orthorhombic RbNd$_{2}$CuS$_{4}$ in No. 63 by r2SCAN+rVV10 (remark: 4f moments left out) => net moment 0.00 μB per atom
tetragonal La$_{2}$Sc$_{2}$O in No. 123, (111) slab by r2SCAN+rVV10 => work function 3.33 eV
triclinic Mg$_{2}$Zr$_{5}$O$_{12}$ in No. 1 by HSE06 => computed least direct gap 5.65 eV
monoclinic Ag$_{2}$ZnGeTeS$_{3}$ in No. 8 by r²SCAN => energy of formation -0.37 eV per atom